Calculations on InCdLa6C2 [P4/mmm] with PBEsol yield a calculated band gap of 0.00 eV. With CHGNet 0.3.0 (machine-learned potential), we obtain for Cd2Hf3Ca3C2 [P-4m2] (-3% biaxial strain parallel to (001)) a volume of 20.5 Å³/atom. Calculations on ordered AlP0.75As0.25 [Pmm2] with PET-MAD-S 1.6 (machine-learned potential) yield a bulk modulus of 76 GPa. With MS2, we obtain for a two-dimensional crystal of VMn2SbTe5 (remark: doubtful) a work function of 5.20 eV. Calculations on CdZnTe2 [R3m] (-2.4% biaxial strain in the (0001) plane) with PBE yield a volume of 31.8 Å³/atom. Calculations on Li2PdIn [F-43m] with PBEsol yield a density of states within about 0.2 eV of the Fermi level of 0.370 states/eV per atom and a mean Fermi velocity of 8.846 10⁵ m/s. Calculations on GaCuBr4 [P2/m] with PET-OMAD-S+D3(BJ) (machine-learned potential) (remark: without LO-TO splitting) yield a highest zone-center phonon of 227 cm-1. Calculations on GeSiCSn [Pmm2] (at 10 GPa) with PBEsol yield a volume of 16.3 Å³/atom.